First-principles data

Zr2NbIn (space group P4/mmm) by HSE06 => N(E) within ~0.2 eV of EF 0.765 states/eV per atom, Fermi-surface average of vF 4.317 10⁵ m/s
IrSb (space group P63/mmc), (11-20) surface, 8.0 Å film by PBEsol (remark: doubtful) => N(E) within ~0.2 eV of EF 0.583 states/eV per atom
GdCuGa3(100) surface (space group I4mm), 8.2 Å film by PBEsol+U => N(E) within ~0.2 eV of EF 0.525 states/eV per atom, spin polarization near the Fermi level -9.96 %, maximum local spin moment 6.955 Bohr magnetons
Hf2Ni4ZnIn(10-10) surface (space group P-3m1), 3.6 Å film by r2SCAN => N(E) within ~0.2 eV of EF 0.841 states/eV per atom
Y2RhZn6 (space group P-3m1) by r2SCAN+SOC => N(E) within ~0.2 eV of EF 0.553 states/eV per atom
RhAg2F8(100) surface (space group C2/m), 9.6 Å film by r2SCAN-L => N(E) within ~0.2 eV of EF 0.623 states/eV per atom, spin polarization near the Fermi level -57.83 %, maximum local spin moment 1.005 Bohr magnetons
Ta2WMo6, thin (100)-oriented layer, about 12 Å thick (on the ordered crystal's own axes) by HSE06 => N(E) within ~0.2 eV of EF 0.489 states/eV per atom
CoPdSb2(10-10) surface (space group P-3m1), 13.7 Å film by r2SCAN+rVV10 => N(E) within ~0.2 eV of EF 0.587 states/eV per atom